{"formula": "a-SiO₂ (4.1 Si-CH₃/nm²)", "case": "etch step (*O)3Si(CH3) + HF(g) → (*O)3SiF + CH4(g) (HF replacing CH3), reaction site: Si, initial bonds to O: 1.61, 1.64 and 1.66 Å, to C: 1.84 Å, bond broken: 1.84 Å, cell area: 1.45 nm²", "xc": "r2SCAN+rVV10", "remark": "one patch of a glass that a learned potential made; one site of one small amorphous model", "Si-F distance at the transition state (a bond that the reaction forms) [Å]": 1.92, "C-H distance at the transition state (a bond that the reaction forms) [Å]": 1.36, "scissile F–H bond length in the transition structure [Å]": 1.16, "scissile Si–C bond length in the transition structure [Å]": 2.11, "lower limit on the imaginary-mode frequency νi at the saddle point [cm⁻¹]": 850}